First-principles data

With rev-vdW-DF2, we obtain for subsurface interstitial P under the Ni-terminated δ-Ni2Si(100) surface (axes b < a < c, 1.9 P atoms/nm², most stable site up to 2.15 Å deep) (remark: this method missed its lab check on pure metals; the clean slab may be magnetic; a host atom moved far off its site) a ΔE<sub>abs</sub> for PH<sub>3</sub>(g) → P(abs) + 3/2 H<sub>2</sub>(g) (negative if exothermic) of -0.47 eV.
Calculations on subsurface interstitial O under the Al/Ir-terminated IrAl(110) surface (2.0 O atoms/nm², most stable site up to 2.15 Å deep) with r²SCAN+rVV10 on rescaled rev-vdW-DF2 geometries (remark: the same calculation in rev-vdW-DF2 missed its lab check on pure metals) yield an E<sub>abs</sub> (O reference: H<sub>2</sub>O(g) − H<sub>2</sub>(g), exothermic if < 0) of 3.37 eV and a ΔE vs. O(ads) of 3.78 eV.
Calculations on subsurface C_i beneath Al/Sc-terminated Al<sub>3</sub>Sc(111) (1.1 C atoms/nm², most stable site up to 2.15 Å deep) with rev-vdW-DF2 (remark: this method missed its lab check on pure metals) yield an absorption energy (C referenced to gas-phase CH<sub>4</sub> − 2 H<sub>2</sub>, negative = exothermic) of 1.34 eV and a ΔE vs. C(ads) of -0.52 eV.
With r²SCAN+rVV10 on rescaled rev-vdW-DF2 geometries, we obtain for subsurface interstitial F under the Pt(111) surface (2.1 F atoms/nm², most stable site up to 2.15 Å deep) (remark: the same calculation in rev-vdW-DF2 missed its lab check on pure metals; metastable, as a structure with a displaced host atom lies lower) a ΔE<sub>abs</sub>(F) vs. HF(g) − ½ H<sub>2</sub>(g) (< 0 exothermic) of 4.61 eV and a ΔE vs. F(ads) of 3.97 eV.
Calculations on subsurface interstitial C under the Rh(100) surface (1.7 C atoms/nm², most stable site 2.15 to 4.3 Å deep) with rev-vdW-DF2 (remark: this method missed its lab check on pure metals) yield an absorption energy (C referenced to gas-phase CH<sub>4</sub> − 2 H<sub>2</sub>, negative = exothermic) of 1.97 eV and a ΔE vs. C(ads) of 1.38 eV.
With RPBE on rescaled rev-vdW-DF2 geometries, we obtain for subsurface interstitial Cl under the Al-terminated RuAl(100) surface (1.4 Cl atoms/nm², most stable site up to 2.15 Å deep) (remark: the same calculation in rev-vdW-DF2 missed its lab check on pure metals; a host atom moved far off its site) a ΔE<sub>abs</sub>(Cl) vs. HCl(g) − ½ H<sub>2</sub>(g) (< 0 exothermic) of 5.42 eV and a ΔE vs. Cl(ads) of 7.10 eV.
With rev-vdW-DF2, we obtain for subsurface H_i in PtSi(011) (Si termination) (axes b < a < c, 1.3 H atoms/nm², most stable site 2.37 to 4.73 Å deep) (remark: this method missed its lab check on pure metals) a ΔE<sub>abs</sub> for ½ H<sub>2</sub>(g) → H(abs) (exothermic negative) of 1.40 eV.
Calculations on subsurface interstitial N under the ferromagnetic Co(0001) surface (2.1 N atoms/nm², most stable site 2.15 to 4.3 Å deep) with RPBE on rescaled rev-vdW-DF2 geometries (remark: the same calculation in rev-vdW-DF2 missed its lab check on pure metals) yield a ΔE<sub>abs</sub> for NH<sub>3</sub>(g) → N(abs) + 3/2 H<sub>2</sub>(g) (negative if exothermic) of 1.84 eV and a ΔE vs. N(ads) of 1.10 eV.